Simulation summary

rev-vdW-DF2 run on the reaction AlClI3* → AlClI2* + I* on Al/Cu-terminated η2-CuAl(001) (axes b < c < a) (remark: this method puts whole depositions too far uphill) finished: reaction energy at infinite separation of the adsorbed species = -0.19 eV
r²SCAN+rVV10//rev-vdW-DF2 run on elementary step CH3OH* → CH2OH* + H* on O-covered Mo(110) with 8.0 preadsorbed O atoms per nm², surface cell area 1.12 nm² (remark: not checked against measurements) finished: reaction energy at infinite separation of the adsorbed species = -0.04 eV
rev-vdW-DF2 on r²SCAN+rVV10 geometries run on amorphous-phase La2O3, reaction La-O + H2O → La-OH + H-O of one molecule with one La-O bond, single representative site, r(La–O) = 2.35 Å, 6 O on the attacked La, 4 La on the leaving O, angles to the bond 92°/100°/159° (remark: the same calculation in r2SCAN+rVV10 missed its lab check on reaction energies; a learned potential made the glass; other bonds change too; the search is unsure in glasses with a metal; the molecule splits at another bond first; the attacked bond doesn't fully break) finished: ΔEr with respect to the isolated gas molecule and the empty glass host (exothermic if < 0) = -1.51 eV
optB88-vdW//rev-vdW-DF2 run on CH3C(C)(CH3)NH2* dissociation into CH3C(C)CH3* and NH2* on W(110) (remark: not checked against measurements) finished: reaction energy at infinite separation of the adsorbed species = -0.59 eV
optB88-vdW//rev-vdW-DF2 run on the reaction SiH4* + Cl* → SiH3* + HCl* on Si-terminated MnP-type RhSi(011) (axes b < a < c) precovered with 8.8 Cl per nm², 1.58 nm² cell (remark: not checked against measurements) finished: reaction energy at infinite separation of the adsorbed species = -0.20 eV
RPBE//r²SCAN+rVV10 run on otherwise clean InN(11-20), reaction C2H5* + H* → C2H6(g) (recombinative desorption) at two bonded surface atoms (In-C2H5 and N-H), 1.40 nm² cell (remark: not checked against measurements) finished: energy of reaction to the separated products = 0.40 eV, ΔE_rxn (adsorbed products, before desorption) = 0.59 eV, desorption energy of the gaseous product = -0.19 eV
RPBE//rev-vdW-DF2 run on dissociation of adsorbed CH3CH2OH into adsorbed CH3CHOH and H on Rh(111) at an EtCp precoverage of 1.9 nm⁻², surface cell area 1.57 nm² (remark: not checked against measurements) finished: reaction energy at infinite separation of the adsorbed species = 0.03 eV
RPBE//rev-vdW-DF2 run on the reaction CH3C(CH2)O* → CH2C(CH2)O* + H* on Pt(111) (remark: not checked against measurements) finished: reaction energy at infinite separation of the adsorbed species = 0.18 eV
r²SCAN+rVV10//rev-vdW-DF2 run on CH3CNCH3(ads) → CH3CNCH2(ads) + H(ads) on NiSi(010) (Ni/Si termination, b < a < c) (remark: not checked against measurements) finished: reaction energy at infinite separation of the adsorbed species = 0.05 eV
rev-vdW-DF2//r²SCAN+rVV10 run on hydroxylated monoclinic HfO2 (-111) with terminal and bridging OH densities of 2.3 and 2.3 nm⁻² respectively, reaction O-H* + SiMeCl3 → O-SiMeCl2* + HCl (first ligand exchange), 1.31 nm² supercell (remark: not checked against measurements) finished: final-state energy with the by-product desorbed, referenced to the isolated reactants = -0.80 eV, E(separated products) − E(separated reactants) at the best site found = -0.94 eV, energy change on going from infinitely separated reactants to surface-bound products, before any desorb = -1.35 eV, desorption energy of the gas-phase product = 0.56 eV
rev-vdW-DF2 run on step Mo(N(CH3)2)4(NH3)* -> Mo(N(CH3)2)4* + NH3* on the Mo/N-terminated β-Mo2N(001) slab (remark: this method puts whole depositions too far uphill; the program warned about an electronic state) finished: reaction energy at infinite separation of the adsorbed species = -0.96 eV
RPBE//r²SCAN+rVV10 run on H-terminated Si0.5Ge0.5(100)-(2×1) with one H per dimer atom, etch step (*Ge)SiH3 + *Ge-H → *Ge + *Ge + SiH4(g) (SiH4 leaving, with a neighbour's H; once the site has reacted with 2 H2), Si site, reactant r(Si-H) = 1.48, 1.48, 1.49 Å and r(Si-Ge) = 2.39 Å, rupture of the 2.39 Å bond, A_cell = 1.22 nm² (remark: r2SCAN+rVV10 missed its lab check on desorption; may include the relief of strain in an etched pit; one random arrangement of the alloy) finished: ΔEr (final state: separated products) = 0.05 eV, desorption energy of the gas-phase product = -0.18 eV
optB88-vdW//rev-vdW-DF2 run on reaction Zr(N(CH3)2)4* → Zr(CH3NCH2)(N(CH3)2)3* + H* on Al-terminated D023-ZrAl3(110) (remark: this method puts whole depositions too far uphill) finished: reaction energy at infinite separation of the adsorbed species = -0.25 eV
rev-vdW-DF2 run on reaction AlCl* → Al* + Cl* on Al/Cu-terminated θ-CuAl2(101) (remark: this method puts whole depositions too far uphill) finished: reaction energy at infinite separation of the adsorbed species = -0.01 eV
HSE06-D3(BJ)//r²SCAN+rVV10 with a ωB97M-V cluster correction run on otherwise hydrogen-covered diamond (110) surface, reaction BH2* → BH* + H* (decomposition of an adsorbed fragment; the group's H moves to a surface C atom that is bonded to its site) at two bonded surface atoms (C-BH2 and bare C), 1.07 nm² supercell (remark: not checked against measurements; other bonds change too; the surface rearranged as it relaxed) finished: energy change of the reaction = 0.19 eV
RPBE//r²SCAN+rVV10 run on (0001) LaF3, ligand transfer F* + Ga(CH3)3 → CH3* + GaF(CH3)2, which hands CH3 to a top La atom (originally bonded to 9 F), 1.33 nm² surface cell (remark: not checked against measurements; the ligand ends on another atom) finished: energy change of reaction, separated reactants to products after desorption = 1.73 eV, product desorption energy = -0.01 eV